DFT results

Q: What does HSE06 give for LiRbH<sub>2</sub>Br<sub>2</sub>Cl<sub>2</sub> [C2] (+1.2% uniaxial strain along [010])?
A: The calculated band gap is 5.66 eV.

Q: What does sX-LDA give for rock salt zinc monoxide (+0.75% uniaxial strain along [001])?
A: The calculated band gap is 2.97 eV.
When unstrained ZnO (P63mc) is measured, the band gap is 3.3 eV (298 K).

Task: estimate the r²SCANh result for C12H12S4 [P21/c].
Answer: calculated band gap 2.23 eV

Q: What does HSE06 give for Ti<sub>2</sub>Pd<sub>2</sub>GaSb (titanium palladium gallium antimonide) [Ama2] (at 10 GPa)?
A: The calculated band gap is 0.94 eV.

Q: What does PBEsol give for ScCu2Zn [P4/mmm]?
A: The calculated band gap is 0.00 eV.

Q: What does GW (G0W0@r²SCAN) give for LiNaBi<sub>2</sub>Te<sub>4</sub> (lithium sodium bismuth telluride) [P2/m]?
A: The calculated band gap is 1.69 eV.

Q: What does mBEEF give for Ag4Ru5 [I4/mmm]?
A: The calculated band gap is 0.00 eV.

Task: estimate the r²SCANh result for PtTl2F6 [P-3m1] (+3% uniaxial strain along [1-100], other dimensions held).
Answer: calculated band gap 3.60 eV

Task: estimate the PBEsol result for Zr2TaMoGe2 [Pmc21, orthorhombic].
Answer: calculated band gap 0.00 eV

Q: What does WC give for Sc2Ti6AsP3 [Amm2]?
A: The calculated band gap is 0.00 eV.

Task: estimate the HSE06 result for Al<sub>9</sub>Y<sub>3</sub>N<sub>2</sub> (aluminum yttrium nitride) [P-3m1].
Answer: calculated band gap 0.00 eV

Task: estimate the AM05+SOC result for CeLi<sub>2</sub>In intermetallic [Fm-3m].
Answer: calculated band gap 0.00 eV